formula  space group  functional  result
DyCo2Ge2  I4/mmm  DFT-r2SCAN  K0 125 GPa
BaSrMgF6  P-31c  DFT-r2SCAN  VB1–VB2 splitting 0.00 eV